Computed values

r²SCAN+rVV10 predicts that hexagonal AgRbTe (P6_3/mmc) has an electron density-of-states effective mass of 0.14 m₀, an electron effective density of states (Nc) at 300 K of 1.3e+18 cm⁻³, an energy separation to the next conduction band of 0.50 eV, a hole effective mass mh* of 0.37 m₀, a hole density-of-states effective mass of 0.92 m₀ and a Nv at 300 K of 2.2e+19 cm⁻³.
DFT-r2SCAN predicts that Ru2Sb2O7 (Fd-3m) has an electron density-of-states effective mass of 5.4 m₀, an electron effective density of states (Nc) at 300 K of 3.2e+20 cm⁻³, an energy separation to the next conduction band of 0.06 eV, a hole effective mass mh* of 2.6 m₀, a hole density-of-states effective mass of 10 m₀ and a Nv at 300 K of 8.3e+20 cm⁻³.